Simulation summary

[r²SCAN] Sc2CoSi2 (P4/mbm), (100) facet, 9.1 Å film: mean density of states in a window of roughly ±0.2 eV centred on EF = 0.717 states/eV per atom
[DFT-LDA] WGe2 (I4/mmm), (101) facet, 9.2 Å film: mean density of states in a window of roughly ±0.2 eV centred on EF = 0.422 states/eV per atom
[MVS] Mg5Ni (P4/mmm), (110) surface, 4.4 Å film: mean density of states in a window of roughly ±0.2 eV centred on EF = 0.509 states/eV per atom
[GGA-PBEsol] TaWAu (P4/nmm): mean density of states in a window of roughly ±0.2 eV centred on EF = 0.696 states/eV per atom, arithmetic mean of the Voigt and Reuss shear moduli = 73.38 GPa, Young's modulus (Voigt–Reuss–Hill average) = 200.6 GPa, elastic stiffness constant C11 = 316.7 GPa, elastic stiffness constant C12 = 242.1 GPa, elastic stiffness constant C13 = 199.4 GPa
[vdW-DF-cx] HfFeGe (P4/nmm), (100) facet, 9.6 Å film: mean density of states in a window of roughly ±0.2 eV centred on EF = 0.800 states/eV per atom, degree of spin polarisation around EF = -14.38 %, highest spin magnetic moment among all atomic sites = 1.481 Bohr magnetons
[r2SCAN+SOC] YbZnSn (P63mc), (10-10) surface, 15.9 Å film (remark: doubtful): mean density of states in a window of roughly ±0.2 eV centred on EF = 4.190 states/eV per atom
[GGA-PBEsol] Au2GeSb (R-3m), (11-20) surface, 5.9 Å film: mean density of states in a window of roughly ±0.2 eV centred on EF = 0.544 states/eV per atom
[mTASK] SrCa2Zn3 (P4/mmm), (101) facet, 10.5 Å film: mean density of states in a window of roughly ±0.2 eV centred on EF = 0.463 states/eV per atom
[r2SCAN+rVV10] Ti2Ni2GeSi (Pmc2_1), (010) facet, 21.1 Å film: mean density of states in a window of roughly ±0.2 eV centred on EF = 0.485 states/eV per atom
[HSE] Nb5S2 (I4/mmm): mean density of states in a window of roughly ±0.2 eV centred on EF = 0.520 states/eV per atom
[r²SCAN] Mg4Sn3 (Immm), (110) surface, 7.9 Å film (remark: doubtful): mean density of states in a window of roughly ±0.2 eV centred on EF = 0.459 states/eV per atom
[r²SCAN] MgIrGe (P-62m), (10-10) facet, 11.4 Å film: mean density of states in a window of roughly ±0.2 eV centred on EF = 0.462 states/eV per atom